DFT results

| formula | space group | method | result |
|---|---|---|---|
| ZnNiCo<sub>4</sub> | Amm2 | r²SCAN | largest atomic moment 1.97 μB; magnetisation 1.38 T; size of the spin polarisation at Fermi level 44 %; lead of parallel spins over the best other order 95 meV per magnetic atom |
| CrRbO<sub>2</sub> | R-3m | r²SCAN | largest atomic moment 2.49 μB; magnetisation 0.00 T; lead of parallel spins over the best other order -1 meV per magnetic atom |